Calculated properties

formula  space group  case  functional  remark  result
otherwise H-saturated Si(111) surface  -  band of the bend of SiH bonded to three Si (2 modes per cell) at the reacting site after the step GeH4(g) → GeH3* + H* (at two neighbouring top atoms (bare Si and bare Si)), 1.2 nm² cell  DFT-PBEsol  the product may have lower forms  ω_harm (intensity-weighted mean) 591 cm-1
amorphous SiO₂ with a surface OH density of 4.1 nm⁻²  -  band of the O-H stretch of weakly hydrogen-bonded OH bonded to Si (one mode per cell) at the reacting site after the step O-H* + SiHCl3 → O-SiHCl2* + HCl, 1.5 nm² cell  DFT-PBEsol  such values missed their lab check in r2SCAN+rVV10; one small patch, and a learned potential made the glass; the product may have lower forms  harm. freq. 3481 cm-1
(0001)-oriented α-Al₂O₃ with a hydroxylated surface (15.3 bridging OH sites/nm²)  -  band of the bend of OH bonded to two Al (the 2nd highest in wavenumber of 3 such; 2 modes per cell) at the reacting site before the step O-H* + O-HfCl3* → (O)2HfCl2* + HCl (earlier: HfCl4 binds at O-H and loses Cl as HCl), 1.4 nm² cell  DFT-PBEsol  such values missed their lab check in r2SCAN+rVV10  ω_harm (intensity-weighted mean) 828 cm-1
β-Si₃N₄(0001) with surface densities of 6.0 nm⁻² for NH₂ and 6.0 nm⁻² for NH  -  gain peak (mostly the bend of NH bonded to two Si) in the infrared difference spectrum (after less before, reacting groups only, field normal to the surface, 20 cm-1 line width) of the step N-H* + SiMe2(NMe2)2 → N-SiMe2(NMe2)* + HNMe2, 1.5 nm² cell  r²SCAN+rVV10  such values missed their lab check in r2SCAN+rVV10; the product may have lower forms  harm. freq. 1258 cm-1
monoclinic hafnium(IV) oxide  P2₁/c  silicon–hydrogen complex (Si_Hf–Hᵢ), charge +1, C1 symmetry, local vibrational mode: the 2nd highest of 6, a bend or wag of H across its bond to O  PBEsol at r²SCAN's lattice  -  harm. freq. 1091 cm-1